First-principles data

r²SCAN run on Re diffusion along the Σ3(112)[1-10] symmetric tilt GB in bcc W (remark: this method missed its lab check) finished: energy change on segregation from the lowest-energy site in bulk W (negative if energetically favourable) = -0.25 eV